Computed values

Q: What does ωB97M-V/C-PCM//B3LYP-D4 give for HF-induced Si–Si bond scission in the silicon model cluster Si(SiH3)(OH)2–SiH3 in the aqueous phase (no further explicit waters, etchant at 1 mol/L, direct path with no adduct) (remark: this method missed its lab check)?
A: The Gibbs free energy of activation ΔG‡ at 25 °C for the greatest climb from the reactants or any previously reached minimum is 154.5 kJ/mol and the lg(k/s⁻¹) per bond from Eyring theory at 25 °C and c(etchant) = 1 mol/L is -14.3.